Simulation summary

r2SCAN run on tetragonal Nb2Mo5 (I4/mmm), [110] axis strained uniaxially by -1.6% finished: density of states within about 0.2 eV of the Fermi energy = 0.504 states/eV per atom, strain energy = 3.096 meV per atom, stress along the uniaxial loading direction (positive for tension) = -3.932 GPa
Stillinger-Weber (force field) run on HgZnSSe (R3m) (remark: without LO-TO splitting) finished: ω_max(Γ) = 425 cm-1
optB86b-vdW run on Pt3S2Te2Se2, isolated sheet, under an in-plane biaxial strain of -1% finished: IP = 5.1 eV
LDA+SOC run on tetragonal YbPd2Pt (P4/mmm) finished: atomic volume = 16 Å³/atom
GW (G₀W₀@r²SCAN) run on SnPbGe4Si10 (Amm2), -0.75% biaxial strain in the (010) plane finished: calculated energy gap = 0.8 eV
LDA (VWN) run on USiS (P4/nmm), +0.8% biaxial strain in the (001) plane finished: density of states within about 0.2 eV of the Fermi energy = 1.711 states/eV per atom, spin polarization P close to the Fermi level = 57.92 %, maximum site-projected spin moment = 1.364 Bohr magnetons
PBEsol run on hexagonal MoCu5 (P-62m) finished: formation energy from the elements = 0.2 eV atom⁻¹
PBEsol run on tetragonal GaCu2Ag (P4/mmm), in the unit cell of AuCu2Ag finished: Debye temperature derived from elastic moduli = 245.2 K
PET-MAD-S 1.6 (machine-learned potential) run on Pb3HgS4 (P4/mmm) finished: atomic volume = 25 Å³/atom
HSE06 run on hexagonal Zr4PbCdC2 (P-6m2) finished: calculated energy gap = 0.0 eV
r2SCAN run on rhombohedral Rb4PtAs2 (R-3m) finished: atomic volume = 40 Å³/atom
PBEsol run on trigonal AgInSe2 (AISe) (P3m1) finished: calculated energy gap = 0.0 eV; vs experiment: AgInSe2 (phase not stated): band gap = 1.19 eV (direct, bulk)